Calculated properties

SnSi2 in No. 156; DFT-PBE; lattice constant a 4.099 Å; lattice constant c 20.65 Å; density 3.866 g/cm³; mean distance to the nearest neighbour 2.476 Å; shortest distance from Si to its first shell of neighbours 2.379 Å; longest distance from Si to its first shell of neighbours 2.634 Å
Pb2AlNbO6 in No. 25, (001) in-plane biaxial strain of -0.75%; HSE06@PBE; calculated band gap 2.88 eV